According to ωB97M-V/SMD//B3LYP-D4 with no outer waters, Rh(C₅H₇O₂)(H₂O)₄²⁺ (aq) (octahedral, singlet, ligand bound by 2 carbonyl O; ligand, in any protonation state: acetylacetonate) has a net atomic charge of rhodium from intrinsic atomic orbitals of 1.39 e, an intrinsic atomic orbital charge on the acetylacetonate ligand of -0.27 e, a ⟨q_IAO⟩ of the H₂O ligands of 0.22 e and a net atomic charge of the most positive H from IAO population analysis of 0.452 e.